elpasolite Cs2KAlF6 [Fm-3m] by HSE06 -> computed direct band gap 9.21 eV, computed SOC-corrected band gap 9.21 eV
La2Mg3Cu2Al [Cm, No. 8] by r²SCAN -> mean net atomic charge of La from Bader analysis 1.08 e, mean net atomic charge of Mg from Bader analysis 1.02 e, mean net atomic charge of Cu from Bader analysis -2.38 e, mean net atomic charge of Al from Bader analysis -0.45 e
CaCo2In3 [Cmcm, No. 63] by r²SCAN -> Ca 3d projected DOS at the Fermi level (states/eV per Ca atom) 0.27, Co 3d projected DOS at the Fermi level (states/eV per Co atom) 0.43, In 5s projected DOS at the Fermi level (states/eV per In atom) 0.042, In 5p projected DOS at the Fermi level (states/eV per In atom) 0.30
AgBiMoO5 [C2/c, No. 15] by r²SCAN -> density of states effective mass for electrons 0.96 m_e, 300 K effective density of conduction-band states N_C 2.4e+19 cm^-3, energy separation to the next conduction band 0.37 eV, effective hole mass 0.48 m_e, m*_DOS,h 3.4 m_e, effective density of states in the valence band at room temperature 1.5e+20 cm^-3
Na3V5O14 [P31m, No. 157] by HSE06 -> computed direct band gap 3.70 eV, computed SOC-corrected band gap 3.63 eV
MnIn2SnO6 [R3] by r2SCAN+U -> energy above the ground-state hull 17 meV atom⁻¹, density ρ 6.69 g/cm3, heat of formation with spin-orbit effects included -1.940 eV/atom
Zr4C2O [C2/m, No. 12] by r²SCAN -> principal EFG component V_zz at the C site 0.14 ×10²¹ V/m², C-site field-gradient asymmetry parameter 0.56, principal EFG component V_zz at the O site -2.07 ×10²¹ V/m², O-site field-gradient asymmetry parameter 0.77, magnitude of e²qQ/h at the O site 1.28 MHz, highest O NQR frequency 0.353 MHz
BaPd2Al [P6_3/mmc, No. 194] by r²SCAN -> hyperbolic bandwidth 0.00 eV, average interband ε₂ between 800 and 2500 nm 27
Cs6OTe2 [Fm-3m, No. 225] by r2SCAN+rVV10 -> principal EFG component V_zz at the Cs site 3.35 ×10²¹ V/m², Cs-site field-gradient asymmetry parameter 0.00, magnitude of e²qQ/h at the Cs site 0.278 MHz, highest Cs NQR frequency 0.060 MHz, principal EFG component V_zz at the O site 0.00 ×10²¹ V/m², principal EFG component V_zz at the Te site 0.00 ×10²¹ V/m²
PmZn3P3 [P6_3/mmc, No. 194] by r²SCAN -> volume 19.9 A^3/atom
CeMoN3 [Pnma, No. 62] by r²SCAN -> ρλ figure of merit along the worst transport axis 17.3 ×10⁻¹⁶ Ω m²
Ag5In3 [Cmmm] by r²SCAN -> mean net atomic charge of Ag from Bader analysis -0.18 e, mean net atomic charge of In from Bader analysis 0.30 e
Mg2Zn17 [R-3m] by r²SCAN -> imaginary part of the interband dielectric function at 0.5 eV 189, imaginary part of the interband dielectric function at 0.75 eV 99, imaginary part of the interband dielectric function at 1 eV 62, imaginary part of the interband dielectric function at 1.25 eV 45, imaginary part of the interband dielectric function at 1.5 eV 46, imaginary part of the interband dielectric function at 2 eV 33
Y3Rh2Si4 [C2/m, No. 12] by r²SCAN -> plasma energy 2.79 eV, root-mean-square Fermi velocity 3.44 ×10⁵ m/s, electrical resistivity times electron MFP 23.7 ×10⁻¹⁶ Ω m², lowest free-carrier plasma energy 2.14 eV, ω_p,max 3.10 eV, resistivity scaling figure of merit ρλ for the best axis 19.9 ×10⁻¹⁶ Ω m²
Zr5Al2Sn [I4/mcm, No. 140] by r²SCAN -> ρλ figure of merit along the worst transport axis 25.8 ×10⁻¹⁶ Ω m², charge-current spin polarization P_j 5 %
Sr2YbSbBr3 [P4/mmm] by r2SCAN+rVV10 -> principal EFG component V_zz at the Sr site -8.97 ×10²¹ V/m², Sr-site field-gradient asymmetry parameter 0.20, magnitude of e²qQ/h at the Sr site 66.1 MHz, highest Sr NQR frequency 11.0 MHz, principal EFG component V_zz at the Sb site 4.67 ×10²¹ V/m², Sb-site field-gradient asymmetry parameter 0.00